First-principles data

Task: estimate the r2SCAN result for chalcopyrite CdSiSb$_2$.
Answer: density ρ 5.26 g/cm³, energy relative to the most stable decomposition products 61 meV atom⁻¹ and E$_{coh}$ per atom 2.70 eV atom⁻¹